r2SCAN+SOC run on potassium hexahydro-closo-hexaborate [Fm-3m], holes (remark: The holes are so heavy that they may hop rather than move in bands, which the calculation assumes) finished: Seebeck coefficient at 600 K and a carrier concentration of 1e+18 cm⁻³ = 862 μV K⁻¹, Seebeck coefficient at 600 K and a carrier concentration of 1e+19 cm⁻³ = 664 μV K⁻¹, Seebeck coefficient at 600 K and a carrier concentration of 1e+20 cm⁻³ = 466 μV K⁻¹, Seebeck coefficient at 600 K and a carrier concentration of 1e+21 cm⁻³ = 267 μV K⁻¹
r2SCAN+SOC run on CsH5P2O6 [C2/c], electrons finished: Seebeck coefficient at 600 K and a carrier concentration of 1e+18 cm⁻³ = -674 μV K⁻¹, Seebeck coefficient at 600 K and a carrier concentration of 1e+19 cm⁻³ = -476 μV K⁻¹, Seebeck coefficient at 600 K and a carrier concentration of 1e+20 cm⁻³ = -282 μV K⁻¹, Seebeck coefficient at 600 K and a carrier concentration of 1e+21 cm⁻³ = -108 μV K⁻¹
HSE06+SOC run on Ba4PdO6 [R-3c], holes finished: Seebeck coefficient at 600 K and a carrier concentration of 1e+18 cm⁻³ = 632 μV K⁻¹, Seebeck coefficient at 600 K and a carrier concentration of 1e+19 cm⁻³ = 434 μV K⁻¹, Seebeck coefficient at 600 K and a carrier concentration of 1e+20 cm⁻³ = 243 μV K⁻¹, Seebeck coefficient at 600 K and a carrier concentration of 1e+21 cm⁻³ = 100 μV K⁻¹
HSE06+SOC run on Cu2ZnGeSe4 [I-4], electrons finished: Seebeck coefficient at 600 K and a carrier concentration of 1e+18 cm⁻³ = -370 μV K⁻¹, Seebeck coefficient at 600 K and a carrier concentration of 1e+19 cm⁻³ = -209 μV K⁻¹, Seebeck coefficient at 600 K and a carrier concentration of 1e+20 cm⁻³ = -119 μV K⁻¹